Simulation summary

adsorbate-free W (110) facet, surface W atom (bonded to 10 W, and to O and 2 N of the adsorbate; 0.1 Å above the adsorbate-free surface's top heavy atom) beside intact adsorbed N2O, coverage 0.88 per nm² | r2SCAN ΔSCF on r2SCAN+rVV10 geometries (remark: its lab check passed, but had no case like this; at best metastable, as a reacted form is lower) | core-level W 4f7/2 binding energy (from the Fermi level, calibrated to one measured line): 31.70 eV | core-level W 4f7/2 binding-energy shift (relative to the substrate's own line): 0.31 eV | initial-state part of the W 4f7/2 shift (relative to the substrate's own line): 0.43 eV | final-state (screening) part of the W 4f7/2 shift (relative to the substrate's own line): -0.12 eV